Simulation summary

Compound & Symmetry & Method & Remark & Result & experimental value \\
\hline
NiWO4 & P2/c & revPBE+D3 & D3 may have made this false; the highest polar mode's & zone-centre transverse optical phonon frequency 811 cm^-1 & - \\
cubic diamond (C) & - & MS2 & - & zone-centre transverse optical phonon frequency 1366 cm^-1; zone-center LO phonon frequency 1366 cm^-1 & zone-centre TO phonon 1332 cm⁻¹ (diamond, 12C isotope, Raman), zone-centre LO phonon 39.96 THz, or 1333 cm⁻¹ (diamond) \\
zinc-blende InP & F-43m & revPBE+D3 & - & zone-centre transverse optical phonon frequency 302 cm^-1 & zone-centre TO phonon 307 cm⁻¹ (ZnS structure, infrared reflectivity oscillator fit) \\
zinc-blende BP & F$\bar{4}$3m, #216 & AM05 & - & zone-centre transverse optical phonon frequency 814 cm^-1 & zone-centre TO phonon 24.6 THz \\
B2 BrCs & - & optB88-vdW & - & zone-centre transverse optical phonon frequency 75.5 cm^-1 & zone-centre TO phonon 73 cm⁻¹ (CsCl type, infrared reflectivity oscillator fit) \\
rock-salt CaS & Fm-3m & revTPSS & - & zone-centre transverse optical phonon frequency 228 cm^-1 & zone-centre TO phonon 229 cm⁻¹ \\
gamma-BrCu & F$\bar{4}$3m, #216 & vdW-DF3-opt2 & - & zone-centre transverse optical phonon frequency 133 cm^-1 & zone-centre TO phonon 135 cm⁻¹ (zincblende, 40 K) \\
3C-CSi & - & GGA-PBE & - & zone-centre transverse optical phonon frequency 775 cm^-1 & zone-centre TO phonon 796 cm⁻¹ (cubic) \\
ferroelectric NNaO$_2$ & - & r2SCAN+rVV10 & the highest polar mode's & zone-centre transverse optical phonon frequency 1367 cm^-1 & - \\
rock-salt SYb & Fm$\bar{3}$m, #225 & B3LYP & - & zone-centre transverse optical phonon frequency 170 cm^-1 & zone-centre TO phonon 195 cm⁻¹ (300 K) \\
fluorite CdF2 & Fm-3m & BLYP & - & zone-centre transverse optical phonon frequency 185 cm^-1 & zone-centre TO phonon 206 cm⁻¹ (fluorite, 298 K) \\
zinc selenide ZnSe & - & BEEF-vdW & - & zone-centre transverse optical phonon frequency 188 cm^-1 & zone-centre TO phonon 206 cm⁻¹ (cubic) \\
orthoferrite FeO$_3$Y & - & HSE06+D3 & the highest polar mode's & zone-centre transverse optical phonon frequency 571 cm^-1 & - \\
cubic BAs & F-43m & HSE & - & zone-centre transverse optical phonon frequency 718 cm^-1 & zone-centre TO phonon 695 cm⁻¹ (zinc blende, Raman scattering) \\
cubic SrF2 & Fm-3m & optB88-vdW & - & zone-centre transverse optical phonon frequency 216 cm^-1 & zone-centre TO phonon 219 cm⁻¹ (fluorite, 298 K) \\
perovskite CoF$_3$K & Pm$\bar{3}$m, #221 & BLYP & the highest polar mode's & zone-centre transverse optical phonon frequency 205 cm^-1 & - \\
1T-PtS2 & P-3m1 & r2SCAN+D3 & the highest polar mode's & zone-centre transverse optical phonon frequency 329 cm^-1 & - \\
B1 MnO & - & r²SCAN & - & zone-centre transverse optical phonon frequency 236 cm^-1 & zone-centre TO phonon 262 cm⁻¹ (rocksalt, 298 K, IR reflectance) \\
cubic thallium chloride TlCl & Pm$\bar{3}$m, #221 & PET-OMAD, harmonic, on a structure that the potential relaxed and DFT didn't & - & zone-centre transverse optical phonon frequency 51.8 cm^-1 & zone-centre TO phonon 63.7 cm⁻¹ (table mostly at 300 K) \\
cubic potassium iodide KI & Fm$\bar{3}$m, #225 & BLYP & - & zone-centre transverse optical phonon frequency 77.5 cm^-1 & zone-centre TO phonon 101 cm⁻¹ (cubic) \\
fluorite-type Cl$_2$Sr & Fm$\bar{3}$m, #225 & r2SCAN-L & - & zone-centre transverse optical phonon frequency 142 cm^-1 & zone-centre TO phonon 141 cm⁻¹ (fluorite, F1u mode, infrared) \\
orthorhombic Sb$_2$Se$_3$ & Pnma, #62 & RPBE & it relaxed far from the starting structure; the highest polar mode's & zone-centre transverse optical phonon frequency 228 cm^-1 & - \\
NaCl-type BrRb & - & r2SCANh & - & zone-centre transverse optical phonon frequency 87.9 cm^-1 & zone-centre TO phonon 88 cm⁻¹ (infrared reflectivity oscillator fit) \\
chalcopyrite-type GeP$_2$Zn & - & r2SCAN+D4 & the highest polar mode's & zone-centre transverse optical phonon frequency 400 cm^-1 & - \\